Simulation summary

[ωB97X-D3(BJ)] gaseous WCl5(OtBu)⁺, doublet, cation of: (tert-butoxo)pentachlorotungsten (remark: the ion is at best metastable): minimum W–Cl distance between central atom and ligand = 2.209 Å, longest W–Cl distance from the central atom to a ligand = 2.461 Å, d(W–O) = 1.741 Å, smallest ∠(Cl–W–Cl) = 63 °, largest chlorine–tungsten–chlorine bond angle = 168 °, smallest angle between W–Cl and W–O bonds at the same W atom = 94 °
[ωB97X-D3(BJ)] gaseous WCl5(OSiMe3)⁻, doublet, anion of: pentachloro(trimethylsiloxo)tungsten: minimum W–Cl distance between central atom and ligand = 2.333 Å, longest W–Cl distance from the central atom to a ligand = 2.391 Å, d(W–O) = 1.824 Å, smallest ∠(Cl–W–Cl) = 87 °, largest chlorine–tungsten–chlorine bond angle = 179 °, smallest angle between W–Cl and W–O bonds at the same W atom = 88 °